Simulation summary

ScP2O7 [P21] by r2SCAN shifted to the HSE06 gap → refractive index in the long-wavelength limit 2.97, electronic dielectric constant 8.85, index of refraction at 589 nm 1.30, birefringence Δn at long wavelengths 1.410, birefringence at 589 nm 0.227, optical absorption edge at 1 μm⁻¹ (direct transitions only) 0.54 eV
C8H8Br2N4O2Re [C2/c] by r2SCAN+rVV10 shifted to the HSE06 gap → refractive index in the long-wavelength limit 1.90, electronic dielectric constant 3.61, index of refraction at 589 nm 1.90, birefringence Δn at long wavelengths 0.048, birefringence at 589 nm 0.169, optical absorption edge at 1 μm⁻¹ (direct transitions only) 1.34 eV
CsGaBP2O8(OH) [P21/c] by r2SCAN shifted to the HSE06 gap → refractive index in the long-wavelength limit 1.59, electronic dielectric constant 2.54, index of refraction at 589 nm 1.60, birefringence Δn at long wavelengths 0.011, birefringence at 589 nm 0.011, Abbe coefficient 84
C10H14B2CdCl4N2O4 [P-1] by r2SCAN+rVV10 shifted to the HSE06 gap → refractive index in the long-wavelength limit 1.76, electronic dielectric constant 3.09, index of refraction at 589 nm 1.80, birefringence Δn at long wavelengths 0.245, birefringence at 589 nm 0.269, Abbe coefficient 28
Pm3MgAlS7 [P63] by r2SCAN shifted to the HSE06 gap → refractive index in the long-wavelength limit 2.44, electronic dielectric constant 5.95, index of refraction at 589 nm 2.56, birefringence Δn at long wavelengths 0.017, birefringence at 589 nm 0.017, Abbe coefficient 16
KBa4Np3O12 [Im-3m] by r2SCAN shifted to the HSE06 gap → refractive index in the long-wavelength limit 1.95, electronic dielectric constant 3.81, index of refraction at 589 nm 2.00, Abbe coefficient 23, optical absorption edge at 1 μm⁻¹ (direct transitions only) 3.18 eV, calculated energy difference ΔE (absorption onset minus band gap) 0.02 eV
K2W2O7 (potassium ditungstate) [P21/c] by r2SCAN shifted to the HSE06 gap → refractive index in the long-wavelength limit 2.00, electronic dielectric constant 4.01, index of refraction at 589 nm 2.06, birefringence Δn at long wavelengths 0.095, birefringence at 589 nm 0.113, Abbe coefficient 24
BiKrF7 [P21/c] by r2SCAN+rVV10 shifted to the HSE06 gap → refractive index in the long-wavelength limit 1.64, electronic dielectric constant 2.68, index of refraction at 589 nm 1.67, birefringence Δn at long wavelengths 0.262, birefringence at 589 nm 0.288, Abbe coefficient 28
Cs2KBi2Cl9 [P321] by r2SCAN+rVV10 shifted to the HSE06 gap → refractive index in the long-wavelength limit 1.88, electronic dielectric constant 3.54, index of refraction at 589 nm 1.95, birefringence Δn at long wavelengths 0.001, birefringence at 589 nm 0.000, Abbe coefficient 19
Li2PbSnCl6 [R3] by r2SCAN shifted to the HSE06 gap + spin-orbit coupling → refractive index in the long-wavelength limit 2.01, electronic dielectric constant 4.06, index of refraction at 589 nm 2.09, birefringence Δn at long wavelengths 0.027, birefringence at 589 nm 0.034, Abbe coefficient 19
Rb2K2V2O7 [C2/m] by r2SCAN shifted to the HSE06 gap → refractive index in the long-wavelength limit 1.75, electronic dielectric constant 3.05, index of refraction at 589 nm 1.78, birefringence Δn at long wavelengths 0.099, birefringence at 589 nm 0.105, Abbe coefficient 29
EuMnSbF [P4/nmm] by r2SCAN shifted to the HSE06 gap → refractive index in the long-wavelength limit 2.95, electronic dielectric constant 8.71, index of refraction at 589 nm 2.89, birefringence Δn at long wavelengths 0.163, birefringence at 589 nm 0.240, optical absorption edge at 1 μm⁻¹ (direct transitions only) 1.39 eV
BaAs [C2/m] by r2SCAN+rVV10 shifted to the HSE06 gap → refractive index in the long-wavelength limit 3.21, electronic dielectric constant 10.3, index of refraction at 589 nm 3.24, birefringence Δn at long wavelengths 0.406, birefringence at 589 nm 0.546, optical absorption edge at 1 μm⁻¹ (direct transitions only) 0.81 eV
Tl3La2USe6 [C2/m] by r2SCAN+rVV10 shifted to the HSE06 gap → refractive index in the long-wavelength limit 2.73, electronic dielectric constant 7.43, index of refraction at 589 nm 2.68, birefringence Δn at long wavelengths 0.121, birefringence at 589 nm 0.408, optical absorption edge at 1 μm⁻¹ (direct transitions only) 1.61 eV
Ba2Ni(BO3)2 [C2/m] by r2SCAN+U shifted to the HSE06 gap → refractive index in the long-wavelength limit 1.82, electronic dielectric constant 3.32, index of refraction at 589 nm 1.84, birefringence Δn at long wavelengths 0.091, birefringence at 589 nm 0.098, Abbe coefficient 55
CdGaIO6 [P-31c] by r2SCAN shifted to the HSE06 gap → refractive index in the long-wavelength limit 1.91, electronic dielectric constant 3.66, index of refraction at 589 nm 1.95, birefringence Δn at long wavelengths 0.043, birefringence at 589 nm 0.042, Abbe coefficient 34
Na2Ba6Si4O15 [P21/c] by r2SCAN shifted to the HSE06 gap → refractive index in the long-wavelength limit 1.74, electronic dielectric constant 3.04, index of refraction at 589 nm 1.76, birefringence Δn at long wavelengths 0.012, birefringence at 589 nm 0.013, Abbe coefficient 55
ThNCl (thorium nitride chloride) [P4/nmm] by r2SCAN shifted to the HSE06 gap → refractive index in the long-wavelength limit 2.29, electronic dielectric constant 5.25, index of refraction at 589 nm 2.36, birefringence Δn at long wavelengths 0.063, birefringence at 589 nm 0.069, Abbe coefficient 27
O2F (dioxygen monofluoride) [Cm] by r2SCAN+rVV10 shifted to the HSE06 gap → refractive index in the long-wavelength limit 1.72, electronic dielectric constant 2.96, index of refraction at 589 nm 1.78, birefringence Δn at long wavelengths 0.877, birefringence at 589 nm 0.982, optical absorption edge at 1 μm⁻¹ (direct transitions only) 4.32 eV
K3YU2Se6 [C2/m] by r2SCAN+rVV10 shifted to the HSE06 gap → refractive index in the long-wavelength limit 2.52, electronic dielectric constant 6.37, index of refraction at 589 nm 2.18, birefringence Δn at long wavelengths 0.517, birefringence at 589 nm 0.201, optical absorption edge at 1 μm⁻¹ (direct transitions only) 1.26 eV
Sr2BiI [R-3m] by r2SCAN shifted to the HSE06 gap + spin-orbit coupling → refractive index in the long-wavelength limit 2.63, electronic dielectric constant 6.93, index of refraction at 589 nm 2.92, birefringence Δn at long wavelengths 0.049, birefringence at 589 nm 0.220, optical absorption edge at 1 μm⁻¹ (direct transitions only) 1.30 eV
Cs2NpSe2Br2 [I4/mmm] by r2SCAN+rVV10 shifted to the HSE06 gap → refractive index in the long-wavelength limit 2.19, electronic dielectric constant 4.80, index of refraction at 589 nm 2.13, birefringence Δn at long wavelengths 0.415, birefringence at 589 nm 0.355, optical absorption edge at 1 μm⁻¹ (direct transitions only) 1.24 eV
BaS2 (barium disulfide) [Immm] by r2SCAN+rVV10 shifted to the HSE06 gap → refractive index in the long-wavelength limit 2.11, electronic dielectric constant 4.43, index of refraction at 589 nm 2.20, birefringence Δn at long wavelengths 0.320, birefringence at 589 nm 0.355, optical absorption edge at 1 μm⁻¹ (direct transitions only) 2.48 eV
C28H12F4N4O2S2 [P-1] by r2SCAN+rVV10 shifted to the HSE06 gap → refractive index in the long-wavelength limit 2.55, electronic dielectric constant 6.49, index of refraction at 589 nm 1.66, birefringence Δn at long wavelengths 1.130, birefringence at 589 nm 0.585, optical absorption edge at 1 μm⁻¹ (direct transitions only) 0.78 eV
Cr5O2(PO4)2 [P-1] by r2SCAN+U shifted to the HSE06 gap → refractive index in the long-wavelength limit 1.84, electronic dielectric constant 3.37, index of refraction at 589 nm 1.87, birefringence Δn at long wavelengths 0.052, birefringence at 589 nm 0.061, Abbe coefficient 30
La3NiFeS7 [P63] by r2SCAN shifted to the HSE06 gap → refractive index in the long-wavelength limit 2.62, electronic dielectric constant 6.84, index of refraction at 589 nm 2.87, birefringence Δn at long wavelengths 0.012, birefringence at 589 nm 0.036, optical absorption edge at 1 μm⁻¹ (direct transitions only) 2.48 eV
ZnIn2SnCl6 [P1] by r2SCAN+rVV10 shifted to the HSE06 gap → refractive index in the long-wavelength limit 2.13, electronic dielectric constant 4.55, index of refraction at 589 nm 2.27, birefringence Δn at long wavelengths 0.131, birefringence at 589 nm 0.206, Abbe coefficient 9.4
SnV4S8 [F-43m] by r2SCAN shifted to the HSE06 gap → refractive index in the long-wavelength limit 3.26, electronic dielectric constant 10.6, index of refraction at 589 nm 3.16, optical absorption edge at 1 μm⁻¹ (direct transitions only) 1.30 eV, calculated energy difference ΔE (absorption onset minus band gap) 0.10 eV, optical absorption edge at 10 μm⁻¹ (direct transitions only) 1.42 eV
ordered PtTe0.5Se1.5 [C2/m] by r2SCAN+rVV10 shifted to the HSE06 gap → refractive index in the long-wavelength limit 4.02, electronic dielectric constant 16.2, index of refraction at 589 nm 4.43, birefringence Δn at long wavelengths 0.562, birefringence at 589 nm 1.815, optical absorption edge at 1 μm⁻¹ (direct transitions only) 1.14 eV
Cs3Cd2SnF9 [P-3m1] by r2SCAN shifted to the HSE06 gap → refractive index in the long-wavelength limit 1.66, electronic dielectric constant 2.77, index of refraction at 589 nm 1.70, birefringence Δn at long wavelengths 0.003, birefringence at 589 nm 0.003, Abbe coefficient 28
W2MoSe6 [P3m1] by r2SCAN+rVV10 shifted to the HSE06 gap → refractive index in the long-wavelength limit 3.44, electronic dielectric constant 11.8, index of refraction at 589 nm 4.23, birefringence Δn at long wavelengths 0.720, birefringence at 589 nm 1.480, optical absorption edge at 1 μm⁻¹ (direct transitions only) 1.90 eV
Na3CeAc2Se6 [C2/m] by r2SCAN+rVV10 shifted to the HSE06 gap → refractive index in the long-wavelength limit 2.11, electronic dielectric constant 4.44, index of refraction at 589 nm 2.17, birefringence Δn at long wavelengths 0.087, birefringence at 589 nm 0.098, Abbe coefficient 25